Formula, Space group, Theory, Result
Br1 Cl1 Pd1 Te1, P-1, r2SCAN+rVV10, per-atom electron population of the occupied Br(4p) states 5.3; centroid of the occupied Br 4p PDOS (E_VBM = 0) -2.66 eV; per-atom electron population of the occupied Cl(3p) states 5.4; centroid of the occupied Cl 3p PDOS (E_VBM = 0) -2.68 eV
sodium bismuth vanadium oxide (Na3BiV2O8), P21/c, DFT (r2SCAN), per-atom electron population of the occupied Bi(6s) states 1.8; centroid of the occupied Bi 6s PDOS (E_VBM = 0) -7.82 eV; per-atom electron population of the occupied Bi(6p) states 1.2; centroid of the occupied Bi 6p PDOS (E_VBM = 0) -4.17 eV; per-atom electron population of the occupied V(3d) states 3.0; centroid of the occupied V 3d PDOS (E_VBM = 0) -3.46 eV
lanthanum tin silicide (La12SnSi6), Im-3, DFT (r2SCAN), per-atom electron population of the occupied Sn(5p) states 3.2; centroid of the occupied Sn 5p PDOS (EF = 0) -1.74 eV; per-atom electron population of the occupied Si(3p) states 2.8; centroid of the occupied Si 3p PDOS (EF = 0) -2.33 eV
Mn1 O6 Sb2, C2/m, r2SCAN+U, per-atom electron population of the occupied Mn(3d) states 5.1; centroid of the occupied Mn 3d PDOS (EF = 0) -2.50 eV; per-atom electron population of the occupied Sb(5s) states 0.8; centroid of the occupied Sb 5s PDOS (EF = 0) -10.23 eV; per-atom electron population of the occupied Sb(5p) states 1.1; centroid of the occupied Sb 5p PDOS (EF = 0) -6.81 eV
Sr2Ga7Ge, P-4m2, DFT (r2SCAN), per-atom electron population of the occupied Ge(4p) states 2.7; centroid of the occupied Ge 4p PDOS (EF = 0) -3.61 eV
cesium rubidium indium fluoride (Cs2RbInF6), Fm-3m, DFT (r2SCAN), per-atom electron population of the occupied Cs(5p) states 5.9; centroid of the occupied Cs 5p PDOS (E_VBM = 0) -4.81 eV; per-atom electron population of the occupied Rb(4p) states 6.0; centroid of the occupied Rb 4p PDOS (E_VBM = 0) -6.59 eV; per-atom electron population of the occupied In(5s) states 0.4; centroid of the occupied In 5s PDOS (E_VBM = 0) -3.34 eV
C15H7N3S2, P21/m, r2SCAN+rVV10, per-atom electron population of the occupied C(2p) states 2.7; centroid of the occupied C 2p PDOS (E_VBM = 0) -5.27 eV; per-atom electron population of the occupied H(1s) states 0.7; centroid of the occupied H 1s PDOS (E_VBM = 0) -6.33 eV; per-atom electron population of the occupied N(2p) states 3.5; centroid of the occupied N 2p PDOS (E_VBM = 0) -3.79 eV
Fe2Rh4Pt3 intermetallic, P-1, DFT (r2SCAN), per-atom electron population of the occupied Fe(3d) states 6.4; centroid of the occupied Fe 3d PDOS (EF = 0) -3.61 eV; per-atom electron population of the occupied Rh(4d) states 8.3; centroid of the occupied Rh 4d PDOS (EF = 0) -2.75 eV; per-atom electron population of the occupied Pt(5d) states 8.9; centroid of the occupied Pt 5d PDOS (EF = 0) -3.81 eV
lead sulfide (PbS2), I4/mcm, DFT (r2SCAN), per-atom electron population of the occupied Pb(6s) states 2.0; centroid of the occupied Pb 6s PDOS (E_VBM = 0) -7.96 eV; per-atom electron population of the occupied Pb(6p) states 1.5; per-atom electron population of the occupied S(3p) states 4.4; centroid of the occupied S 3p PDOS (E_VBM = 0) -3.80 eV
francium iron chloride (FrFe2Cl6), C2, r2SCAN+U+rVV10, per-atom electron population of the occupied Fe(3d) states 6.0; centroid of the occupied Fe 3d PDOS (E_VBM = 0) -4.88 eV; per-atom electron population of the occupied Cl(3p) states 5.6; centroid of the occupied Cl 3p PDOS (E_VBM = 0) -2.62 eV
As1 Co2 La1 N1, Cmcm, DFT (r2SCAN), per-atom electron population of the occupied As(4s) states 1.5; centroid of the occupied As 4s PDOS (EF = 0) -12.19 eV; per-atom electron population of the occupied As(4p) states 3.7; centroid of the occupied As 4p PDOS (EF = 0) -4.50 eV; per-atom electron population of the occupied N(2p) states 4.0; centroid of the occupied N 2p PDOS (EF = 0) -4.00 eV
HfTiMnRu intermetallic, F-43m, DFT (r2SCAN), per-atom electron population of the occupied Ru(4d) states 7.4; centroid of the occupied Ru 4d PDOS (EF = 0) -2.79 eV
Ta2GaC MAX phase, P63/mmc, DFT (r2SCAN), per-atom electron population of the occupied Ta(5d) states 3.9; centroid of the occupied Ta 5d PDOS (EF = 0) -3.73 eV; per-atom electron population of the occupied Ga(4s) states 1.1; centroid of the occupied Ga 4s PDOS (EF = 0) -6.96 eV; per-atom electron population of the occupied Ga(4p) states 2.2; centroid of the occupied Ga 4p PDOS (EF = 0) -3.58 eV
Ba2Rh3Bi5 intermetallic, Ibam, r2SCAN+rVV10, per-atom electron population of the occupied Ba(5p) states 6.0; centroid of the occupied Ba 5p PDOS (EF = 0) -13.91 eV; per-atom electron population of the occupied Rh(4d) states 8.6; centroid of the occupied Rh 4d PDOS (EF = 0) -2.21 eV; per-atom electron population of the occupied Bi(6s) states 1.8; centroid of the occupied Bi 6s PDOS (EF = 0) -11.24 eV
In3Ga9Al2 intermetallic, Immm, DFT (r2SCAN), per-atom electron population of the occupied In(5s) states 1.3; centroid of the occupied In 5s PDOS (EF = 0) -4.18 eV; per-atom electron population of the occupied In(5p) states 1.5; centroid of the occupied In 5p PDOS (EF = 0) -4.26 eV; per-atom electron population of the occupied Ga(4s) states 1.2; centroid of the occupied Ga 4s PDOS (EF = 0) -5.78 eV
Sr2Au3InGa4, P-4m2, DFT (r2SCAN), per-atom electron population of the occupied Ga(4s) states 1.3; centroid of the occupied Ga 4s PDOS (EF = 0) -6.30 eV; per-atom electron population of the occupied Ga(4p) states 2.5; centroid of the occupied Ga 4p PDOS (EF = 0) -2.89 eV
Ru2TiIn intermetallic, P4/mmm, DFT (r2SCAN), per-atom electron population of the occupied Ru(4d) states 7.5; centroid of the occupied Ru 4d PDOS (EF = 0) -1.95 eV; per-atom electron population of the occupied Ti(3d) states 2.7; centroid of the occupied Ti 3d PDOS (EF = 0) -2.11 eV; per-atom electron population of the occupied In(5s) states 1.0; centroid of the occupied In 5s PDOS (EF = 0) -6.34 eV
Au6 Ca2 Ge1 Si1, Pmmn, DFT (r2SCAN), per-atom electron population of the occupied Au(5d) states 9.7; centroid of the occupied Au 5d PDOS (EF = 0) -5.07 eV; per-atom electron population of the occupied Ge(4s) states 1.6; centroid of the occupied Ge 4s PDOS (EF = 0) -8.88 eV; per-atom electron population of the occupied Ge(4p) states 3.4; centroid of the occupied Ge 4p PDOS (EF = 0) -3.33 eV
Sc4Mg5Hf intermetallic, P4/mmm, DFT (r2SCAN), per-atom electron population of the occupied Sc(3d) states 2.1; centroid of the occupied Sc 3d PDOS (EF = 0) -0.92 eV; per-atom electron population of the occupied Hf(5d) states 3.6; centroid of the occupied Hf 5d PDOS (EF = 0) -1.27 eV
Magnéli phase V4O7, -, r2SCAN+U, per-atom electron population of the occupied V(3d) states 3.0; centroid of the occupied V 3d PDOS (E_VBM = 0) -3.36 eV; per-atom electron population of the occupied O(2p) states 4.9; centroid of the occupied O 2p PDOS (E_VBM = 0) -4.69 eV
La2Pd5P2, P4/mmm, DFT (r2SCAN), per-atom electron population of the occupied La(5d) states 2.1; centroid of the occupied La 5d PDOS (EF = 0) -3.43 eV; per-atom electron population of the occupied La(4f) states 0.2; centroid of the occupied La 4f PDOS (EF = 0) -3.04 eV; per-atom electron population of the occupied Pd(4d) states 9.2; centroid of the occupied Pd 4d PDOS (EF = 0) -3.65 eV
magnesium indium gallium sulfide (MgInGaS4), I-4, DFT (r2SCAN), per-atom electron population of the occupied S(3p) states 4.8; centroid of the occupied S 3p PDOS (E_VBM = 0) -1.81 eV
Ca4PtAg3 intermetallic, P4/mmm, DFT (r2SCAN), per-atom electron population of the occupied Pt(5d) states 9.5; centroid of the occupied Pt 5d PDOS (EF = 0) -2.86 eV; per-atom electron population of the occupied Ag(4d) states 9.9; centroid of the occupied Ag 4d PDOS (EF = 0) -5.10 eV
TiPtGa intermetallic, P63/mmc, DFT (r2SCAN), per-atom electron population of the occupied Ga(4p) states 2.5; centroid of the occupied Ga 4p PDOS (EF = 0) -3.73 eV
LaAg2CuF8, P-1, r2SCAN+U, per-atom electron population of the occupied Cu(3d) states 9.1; centroid of the occupied Cu 3d PDOS (EF = 0) -3.94 eV; per-atom electron population of the occupied F(2p) states 5.6; centroid of the occupied F 2p PDOS (EF = 0) -3.81 eV
uranium nickel phosphide (U3Ni2P4), C2/m, DFT (r2SCAN), per-atom electron population of the occupied U(6d) states 2.7; per-atom electron population of the occupied U(5f) states 3.0; centroid of the occupied U 5f PDOS (EF = 0) -0.71 eV; per-atom electron population of the occupied Ni(3d) states 8.8; centroid of the occupied Ni 3d PDOS (EF = 0) -2.18 eV; per-atom electron population of the occupied P(3p) states 3.5
C8H19NO8, P-1, r2SCAN+rVV10, per-atom electron population of the occupied N(2p) states 3.6; centroid of the occupied N 2p PDOS (E_VBM = 0) -6.38 eV
chromium zirconium telluride (CrZrTe4), P2/m, r2SCAN+rVV10, per-atom electron population of the occupied Cr(3d) states 4.9; centroid of the occupied Cr 3d PDOS (EF = 0) -1.92 eV; per-atom electron population of the occupied Zr(4d) states 2.9; per-atom electron population of the occupied Te(5s) states 1.8; centroid of the occupied Te 5s PDOS (EF = 0) -10.82 eV; per-atom electron population of the occupied Te(5p) states 4.3
LaNbIr2Al intermetallic, I-4m2, DFT (r2SCAN), per-atom electron population of the occupied Ir(5d) states 7.9; centroid of the occupied Ir 5d PDOS (EF = 0) -3.28 eV; per-atom electron population of the occupied Al(3p) states 2.1; centroid of the occupied Al 3p PDOS (EF = 0) -3.43 eV
S1 Se1 Sn1, Pmn21, r2SCAN+rVV10, per-atom electron population of the occupied Sn(5s) states 1.2; centroid of the occupied Sn 5s PDOS (E_VBM = 0) -7.62 eV; per-atom electron population of the occupied Sn(5p) states 2.0; per-atom electron population of the occupied Se(4p) states 4.4; centroid of the occupied Se 4p PDOS (E_VBM = 0) -2.03 eV; per-atom electron population of the occupied S(3p) states 4.6
Mn3(SeO3)3·H2O, P-1, r2SCAN+U, per-atom electron population of the occupied O(2p) states 4.9; centroid of the occupied O 2p PDOS (E_VBM = 0) -4.26 eV
Sr2Zn4AlSn3 intermetallic, P-4m2, DFT (r2SCAN), per-atom electron population of the occupied Zn(3d) states 10; centroid of the occupied Zn 3d PDOS (EF = 0) -7.78 eV; per-atom electron population of the occupied Al(3p) states 2.8; centroid of the occupied Al 3p PDOS (EF = 0) -2.91 eV; per-atom electron population of the occupied Sn(5s) states 1.6; centroid of the occupied Sn 5s PDOS (EF = 0) -7.76 eV